Computed values

Within harmonic transition-state theory on r2SCAN+rVV10//rev-vdW-DF2, the reaction CF3CO* → CCF3* + O* on Rh(100) (remark: the same calculation in rev-vdW-DF2 missed its lab check on barriers) is found to have a log10(k<sub>1</sub>/s⁻¹), forward step, T = 200 °C of 1.6, a log10(k<sub>1</sub>/s⁻¹), forward step, T = 300 °C of 3.6, a log10(k<sub>1</sub>/s⁻¹), forward step, T = 400 °C of 5.0 and a common logarithm of the rate constant of the back reaction in s⁻¹ per site, at 300 °C and unit coverages of -0.3.

the reaction TiCpCl3* → TiCpCl2* + Cl* on Al-terminated Al3Ti(110) precovered with 17.1 Al per nm² (slab cell with a surface area of 1.4 nm²) was studied in harmonic transition-state theory on rev-vdW-DF2 (remark: this method missed its lab check on clean surfaces' barriers; the path may rise further; only an estimate, as no saddle converged; may be too fast, as any rise to the separated fragments isn't counted), where its log10(k<sub>1</sub>/s⁻¹), forward step, T = 200 °C equals 10.4, its log10(k<sub>1</sub>/s⁻¹), forward step, T = 300 °C equals 10.7, its log10(k<sub>1</sub>/s⁻¹), forward step, T = 400 °C equals 11.0 and its log10 of the reactive sticking probability at 300 °C equals -0.2.

Within harmonic transition-state theory on optB88-vdW//rev-vdW-DF2, the reaction SiH2Cl2* → SiH2Cl* + Cl* on Si-terminated IrSi(011) (axes b < a < c) precovered with 2.5 CH2CHCH2 per nm² (slab cell with a surface area of 1.57 nm²) (remark: the same calculation in rev-vdW-DF2 missed its lab check on clean surfaces' barriers; DFT didn't follow the whole path) is found to have a log10(k<sub>1</sub>/s⁻¹), forward step, T = 200 °C of 5.8, a log10(k<sub>1</sub>/s⁻¹), forward step, T = 300 °C of 6.7, a log10(k<sub>1</sub>/s⁻¹), forward step, T = 400 °C of 7.4, a common logarithm of the rate constant of the back reaction in s⁻¹ per site, at 300 °C and unit coverages of -5.6 and a log10(s<sub>r</sub>) at 300 °C, with s<sub>r</sub> the reactive sticking coefficient without blocking by the layer of -5.1.

Within harmonic transition-state theory on optB88-vdW//rev-vdW-DF2, the reaction Al(C2H5)Cl2* → Al(C2H5)Cl* + Cl* on Al/Ru-terminated RuAl(110) (remark: the same calculation in rev-vdW-DF2 missed its lab check on barriers; the saddle is mainly another motion than the bond's breaking) is found to have a log10(k<sub>1</sub>/s⁻¹), forward step, T = 200 °C of 10.5, a log10(k<sub>1</sub>/s⁻¹), forward step, T = 300 °C of 11.0, a log10(k<sub>1</sub>/s⁻¹), forward step, T = 400 °C of 11.3, a common logarithm of the rate constant of the back reaction in s⁻¹ per site, at 300 °C and unit coverages of 12.2 and a log10 of the reactive sticking probability at 300 °C of 0.0.

Within harmonic transition-state theory on rev-vdW-DF2, the reaction Ni(iPr-amd)2* → Ni(iPr-amd)* + iPr-amd* on Ni/Si-terminated NiSi(111) precovered with 3.9 Cl per nm² (1.54 nm² cell, iPr-amd: N,N'-diisopropylacetamidinate) (remark: this method missed its lab check on clean surfaces' barriers; the surface itself rearranges; the layer rearranges into a higher form than its reference, and a lower one may exist; an adsorbed state may be short-lived; the saddle has no imaginary mode on a rigid slab; the search may have missed a lower arrangement of the layer; may be too fast, as any rise to the separated fragments isn't counted) is found to have a log10(k<sub>1</sub>/s⁻¹), forward step, T = 200 °C of 6.7, a log10(k<sub>1</sub>/s⁻¹), forward step, T = 300 °C of 7.4 and a log10(k<sub>1</sub>/s⁻¹), forward step, T = 400 °C of 7.9.

the dissociation step Ta(CH<sub>3</sub>)<sub>3</sub>Cl<sub>2</sub>(a) → Ta(CH<sub>3</sub>)<sub>2</sub>Cl<sub>2</sub>(a) + CH<sub>3</sub>(a) on the Si-terminated TaSi<sub>2</sub>(10-12) slab with extra Si preadsorbed at an areal density of 11.8 nm⁻² (slab cell with a surface area of 1.53 nm²) was studied in harmonic transition-state theory on RPBE//rev-vdW-DF2 (remark: the surface itself rearranges; no saddle, as the path falls straight to the products; may be too fast, as any rise to the separated fragments isn't counted; further bonds break past the saddle; the reactant is unbound in this method, so this means little), where its log10(k<sub>1</sub>/s⁻¹), forward step, T = 200 °C equals 8.5, its log10(k<sub>1</sub>/s⁻¹), forward step, T = 300 °C equals 8.9 and its log10(k<sub>1</sub>/s⁻¹), forward step, T = 400 °C equals 9.1.

the reaction Mo(CH2CHCH2)Cp(CO)2* → Mo(CH2CCH2)Cp(CO)2* + H* on Mo(321) precovered with 10.8 H per nm² (slab cell with a surface area of 1.67 nm²) was studied in harmonic transition-state theory on r2SCAN+rVV10//rev-vdW-DF2 (remark: the same calculation in rev-vdW-DF2 missed its lab check on clean surfaces' barriers; an adsorbate's ring lies on the surface, and has nearly left its metal; the barrier may be too low, as DFT didn't follow the whole path; may be too fast, as any rise to the separated fragments isn't counted), where its log10(k<sub>1</sub>/s⁻¹), forward step, T = 200 °C equals 11.3, its log10(k<sub>1</sub>/s⁻¹), forward step, T = 300 °C equals 11.7 and its log10(k<sub>1</sub>/s⁻¹), forward step, T = 400 °C equals 12.0.

acac loss from adsorbed Ru(acac)2(CO)<sub>2</sub>, giving Ru(acac)(CO)<sub>2</sub>* and acac*, over Ru(0001) at a precoverage of 13.2 Al atoms per nm² (1.59 nm² cell, acac: acetylacetonate) was studied in harmonic transition-state theory on optB88-vdW//rev-vdW-DF2 (remark: the same calculation in rev-vdW-DF2 missed its lab check on clean surfaces' barriers; the surface itself rearranges; the search may have missed a lower arrangement of the layer; may be too fast, as any rise to the separated fragments isn't counted), where its log10(k<sub>1</sub>/s⁻¹), forward step, T = 200 °C equals 3.9, its log10(k<sub>1</sub>/s⁻¹), forward step, T = 300 °C equals 5.5, its log10(k<sub>1</sub>/s⁻¹), forward step, T = 400 °C equals 6.6 and its log10 of the reactive sticking probability at 300 °C equals 0.0.